According to DLPNO-CCSD(T)/CBS//B3LYP-D4 plus ωB97M-V/SMD solvation, the reaction of aqueous NH3 with Si(SiH3)3-H (a cluster model of silicon) that breaks the Si-H bond (3 further explicit waters, etchant at 1 mol/L, direct path with no adduct) (remark: this method missed its lab check) has a relative Gibbs energy of the pre-reactive complex (25 °C, separated reactants as zero) of 34.8 kJ mol⁻¹, a Gibbs energy at 25 °C of transition state 1 (Si–N formation with Si–H scission) with respect to the infinitely separated reactants of 175.5 kJ mol⁻¹, a Gibbs free energy of the intermediate (bond cleaved, new group on the central atom) relative to the separated reactants at 25 °C of 169.7 kJ mol⁻¹ and a ΔG(separated reactants → product complex) at 25 °C of 28.2 kJ mol⁻¹. According to PBE0-D3(BJ)/SMD//B3LYP-D4, aqueous-phase scission of the gallium–phosphorus bond in Ga(OH)2(H2O)-PH2 (a molecular model for GaP) by HF (no further explicit waters, etchant at 1 mol/L, a path on which the metal first binds the new group) (remark: this method missed its lab check; includes the metal's uptake of water; the metal may hold too few waters) has a relative Gibbs energy of the pre-reactive complex (25 °C, separated reactants as zero) of -19.1 kJ mol⁻¹, a relative Gibbs energy of TS1 (Ga-F bond forming and H transfer, 25 °C, separated reactants taken as zero) of 17.1 kJ mol⁻¹, a relative free energy ΔG of IM1 at 25 °C (bond still intact, new ligand other than water at the metal centre, separated reactants taken as zero) of -42.5 kJ mol⁻¹, a Gibbs energy ΔG at 25 °C of transition state 2 (2 hydrogen transfers) referenced to infinitely separated reactants of 25.5 kJ mol⁻¹, a Gibbs free energy of the second intermediate (bond intact, new non-water ligand on the metal) relative to the separated reactants at 25 °C of -24.4 kJ mol⁻¹ and a TS3 free energy vs. free reactants (Ga-P bond rupture, 25 °C) of 8.2 kJ mol⁻¹. At the PBE0-D3(BJ)/SMD//B3LYP-D4 level, silicon–oxygen bond rupture by the combined action of HF and HCl in water for the Si(CH3)3–OSiH3 cluster representing a low-k organosilicate (3 further explicit waters, etchant at 1 mol/L, its parts already together, direct path with no adduct) (remark: this method missed its lab check) shows a relative Gibbs energy of the pre-reactive complex (25 °C, separated reactants as zero) of 23.8 kJ mol⁻¹, a ΔG‡ relative to separated reactants (Si–F forming, Si–O breaking, 3 H transfers, 25 °C) of 87.4 kJ mol⁻¹ and a ΔG(separated reactants → product complex) at 25 °C of 14.3 kJ mol⁻¹. According to PBE0-D3(BJ)/SMD//B3LYP-D4, the aqueous cleavage of the Si-N bond of Si(NH2)2-NH in the ring Si(NH2)2NH(SiH2NH)3 (a cluster model of silicon nitride) by HF (3 further explicit waters, etchant at 1 mol/L, associative path) (remark: this method missed its lab check) has a relative Gibbs energy of the pre-reactive complex (25 °C, separated reactants as zero) of -2.7 kJ mol⁻¹, a relative Gibbs energy of TS1 (Si-F formation, 25 °C, separated reactants taken as zero) of 19.6 kJ mol⁻¹, a free energy of intermediate 1 (adduct) at 25 °C with respect to the separated reactants of -43.9 kJ mol⁻¹, a ΔG(IM2) relative to isolated reactants (adduct, T = 25 °C) of 11.3 kJ mol⁻¹, a free energy of the third activated complex (H transfer) relative to the sum of the individual reactant free energies at 25 °C of 11.5 kJ mol⁻¹ and a ΔG(INT3, adduct) vs. separated reactants at 25 °C of 2.1 kJ mol⁻¹.